## W4Te3S5 (Cm)
DFT-LDA results
remark: doubtful: it includes the strain energy of another functional's geometry
energy of mixing ΔE_mix (reference states: WS2 and WTe2, both in space group P63/mmc): 21.39 meV/atom